Computed values

When Si3N4/Si(001) interface with a nearby nitrogen vacancy (site in the amorphous Si3N4 film, 3.3 Å off interface 2, CN = 3 (Si)) is calculated with HSE (remark: one site in one model; shallow levels aren't counted), the equilibrium trap charge state with E_F at E_v of Si is 0.00 e and the defect charge state with the Fermi level at the Si conduction band edge is -1 e.
When an O atom (bonded to 1 In and 3 Zn; 3.66 Å from the defect) at an O vacancy (charge +2; the missing O was bonded to 3 In and 2 Zn; nearest metals In at 2.5 Å, In at 2.5 Å, Zn at 2.5 Å, In at 2.6 Å and Zn at 2.7 Å) in indium zinc oxide (amorphous, 1 In per 5 Zn) is calculated with r²SCAN (remark: such values missed their lab check; a learned potential made the glass), the ¹⁷O C_Q is 2.36 MHz and the asymmetry parameter η of the electric field gradient tensor is 0.75.
We ran HISS + transition-state theory with r2SCAN prefactors on an O vacancy holding one H in amorphous In-Ga-Zn oxide (In:Ga:Zn = 3:1:2) (mean over sites) (remark: a learned potential made the glass; not checked against measurements; in r2SCAN it would probably ionise first at some sites) and found that its log10(rate/s⁻¹) at T = 100 °C, metal-bound H hopping to another metal by the lowest-barrier path, charge +1 is -9.1, its log10(rate/s⁻¹) at T = 250 °C, metal-bound H hopping to another metal by the lowest-barrier path, charge +1 is -2.9 and its log10(rate/s⁻¹) at T = 400 °C, metal-bound H hopping to another metal by the lowest-barrier path, charge +1 is 0.6.
We ran HSE06-D3(BJ)//r2SCAN+rVV10 on the reaction O-[C4H12NSi]* + Hf(NMe2)4 → O-Hf(NMe2)3* + [C4H12NSi]NMe2 (Hf(NMe2)4 = tetrakis(dimethylamido)hafnium) at a full inhibitor layer of bis(dimethylamino)dimethylsilane (bound by SiMe2(NMe2)2 + H* → SiC4H12N* + C2H7N; 0.7 per nm²) on amorphous SiO2 with a methylated surface, used as a model of SiOCH, having 2.8 Si-CH3 and 1.4 OH per square nanometer (1.45 nm² surface unit cell) (remark: not checked against measurements; one patch of a glass that a learned potential made; the slab may have a lower form) and found that its transition-state energy referenced to the reactants at infinite separation is 1.37 eV, its activation barrier from the adsorbed state is 2.31 eV, its ΔE_rxn (separated reactants → adsorbed products) is -0.69 eV and its reaction energy to the fully separated products, referenced to the separated reactants is -0.54 eV.
When intact adsorbed Sn(NMe2)4 on pristine NiAl(110) (surface coverage 1.08 nm⁻²) is calculated with r2SCAN on r2SCAN+rVV10 geometries (remark: partly dissociated, with a bond stretched by over 18%), the work function of the adsorbate-covered surface is 3.45 eV.
We ran r2SCAN + SOC on Au2Bi [Fd-3m, #227] (cell and coordinates from the r²SCAN meta-GGA) and found that its areal ballistic conductance for transport normal to the (001) plane is 0.311 ×10¹⁵ S/m², its areal ballistic conductance for transport normal to the (110) plane is 0.322 ×10¹⁵ S/m² and its areal ballistic conductance for transport normal to the (111) plane is 0.319 ×10¹⁵ S/m².
We ran LDA on t-ZrO2:Al (P42/nmc) with 18.8% Al on the cation sublattice and 4.69% charge-compensating V_O on the O sublattice (stress-free, Zr26Al6O61 SQS supercell, one configuration) (remark: not checked against measurements; the tetragonal cell is distorted, and is tetragonal only on average) and found that its min(a_pc, b_pc, c_pc) is 4.968 Å, its middle pseudocubic lattice parameter is 5.017 Å and its longest pseudocubic lattice parameter is 5.100 Å.
When gaseous LiH (name: lithium hydride) is calculated with CCSD(T)//ωB97X-D3(BJ) (remark: not checked against measurements), the vertical IE is 8.01 eV, the adiabatic ionisation potential (AIP) for forming the cation as weakly bound fragments is 7.66 eV and the vertical first electron affinity is 0.30 eV.
When the wurtzite polymorph of GaN with As substituting for 8.33 of every 100 anions (Ga48N44As4 cell at its equilibrium lattice parameters) is calculated with r²SCAN (remark: not checked against measurements), the cell parameter a is 3.250 Å and the lattice constant c is 5.293 Å.
When the reaction Ru(tmm)(CO)3 → C7H5O3Ru* + H* (by C-H scission; Ru(tmm)(CO)3 = tricarbonyl(trimethylenemethane)ruthenium) at a full inhibitor layer of thiophene (bound by thiophene → C4H4S*; 2.5 per nm²) on bare Ru(0001) surface (1.57 nm² surface unit cell) is calculated with optB88-vdW//r2SCAN+rVV10 (remark: not checked against measurements), the transition-state energy referenced to the reactants at infinite separation is 0.42 eV, the activation barrier from the adsorbed state is 1.32 eV, the E_TS(inhibited) − E_TS(uninhibited), each at its best site is 3.15 eV and the ΔE_rxn (separated reactants → adsorbed products) is 0.11 eV.
When an H atom (neighbours Ga at 1.63 Å (which has 4 O), Zn at 1.86 Å (4 O); nearest O at 2.52 and 2.54 Å) at an O vacancy holding one H (charge 0; as H on metal; the missing O was bonded to 2 Ga and 1 Zn; nearest metals Zn at 1.8 Å, Ga at 1.9 Å, Zn at 2.5 Å, Ga at 2.8 Å and Ga at 3.3 Å) in amorphous Ga-Zn oxide (Ga:Zn = 1:1) is calculated with r²SCAN (remark: a learned potential made the glass; this form is never the stable one in HSE06), the s-like net spin within the atom's PAW radius is 0.002 electrons.
When an O atom (bonded to 4 In at 2.13 to 2.34 Å; 1.0 Å into the amorphous In2O3 from the interface) in a stack of all-amorphous HfO2-on-In2O3 stack is calculated with PBEsol ΔSCF on HSE06 geometries (remark: atoms' shifts narrowly missed their lab check; one small model of the interface), the core-level shift (CLS) of O 1s from its mean binding energy at interior sites of the amorphous In2O3 is 0.04 eV, the O 1s binding-energy shift in the initial-state approximation, referenced to the mean line inside the amorphous In2O3 layer is 0.15 eV and the core-hole screening contribution to the O 1s shift with respect to the average line in the interior of the amorphous In2O3 is -0.11 eV.
We ran r2SCAN+rVV10 on halite-type Al0.83Sc0.17N with gadolinium replacing 16.7% of the host cations (stress-free, Al32Sc8Gd8N48 SQS supercell, one configuration) (remark: not checked against measurements) and found that its cell parameter a is 4.336 Å.
When AlN (wurtzite, P6_3mc) ((0001) film, -2% biaxial strain, single-domain) is calculated with r2SCAN+rVV10, the clamped-ion piezoelectric coefficient e33 is -0.53 C m⁻², the e33 − e33^(0), with e33^(0) the clamped-ion term is 1.71 C m⁻² and the frozen-ion elastic constant C33 is 518 GPa.
We ran HSE on a substitutional Mn impurity at the Si site (Mn_Si) in sinoite (Si2N2O) (lowest-energy structure taken separately for each charge) (remark: the supercell may bias an open shell's anisotropy; not checked against measurements) and found that its strain derivative of the formation energy in charge state 0 under tensile biaxial strain in the (001) plane is -78 meV/% and its ∂E_form/∂ε for [100] uniaxial loading with free lateral relaxation, tensile strain positive, charge 0 is -57 meV/%.
When one Ru atom on a perfect, vacancy-free 1H-TaS2 ML sheet (freestanding) is calculated with rev-vdW-DF2 (remark: not checked against measurements; a trap on the path costs more to leave), the cross-layer diffusion barrier starting at the landing site is 2.12 eV.